With r²SCAN+rVV10, we obtain for Cs6AuBr3F2 in C2/m, No. 12 an Au-site Vzz of 3.78 ×10²¹ V/m², an electric field gradient asymmetry η at the gold nucleus of 0.81, an unsigned quadrupole coupling constant (QCC) of Au of 50.0 MHz and a highest Au NQR frequency of 27.6 MHz.
With HSE06 with spin–orbit coupling, we obtain for MoO2Br2 in Cc a thermoelectric power of the undoped crystal along its lowest-resistivity direction at 900 K of -126 μV K⁻¹.
With DFT-r2SCAN, we obtain for a Cu substitutional on Ga (CuGa) in a-InGaZnO4 (mean of the individual site values) (remark: the same calculation in HSE06 failed its lab check; a learned potential made the glass) a (0/-) charge transition level above the VBM of 0.78 eV and a (-/2-) charge transition level above the VBM of 2.31 eV.
Calculations on Sb2TeSe2(0001)/As2Te3(001) with r²SCAN+rVV10 with HSE06 band edges (remark: this method missed its lab check) yield a conduction band step from As2Te3 to Sb2TeSe2 of -0.53 eV.
Calculations on KVO2(SO4) in P212121, No. 19 (T = 300 K) with DFT-r2SCAN yield a percent of heat-carrying phonon scattering due to four-phonon processes of 9 and a tunnelling contribution as a percentage of thermal conductivity of 30.
With DFT-r2SCAN, we obtain for TmMg2 Laves phase a formation energy of -0.07 eV per atom.
Calculations on C3H6F3O3SSe2 in P-1 with r²SCAN+rVV10 shifted to the HSE06 gap yield an α at 589 nm (direct transitions only) of 8.5 per μm.
With r²SCAN with HSE06 band edges, we obtain for Y on Ba's site in Ba3W2O9 in R-3c (in the growth that favours it most) (remark: further charges may be stable) an E_form at the VBM (q = +1) of -0.84 eV, an E_form at the VBM (q = 0) of 3.28 eV and an E_form at the VBM (q = -1) of 7.24 eV.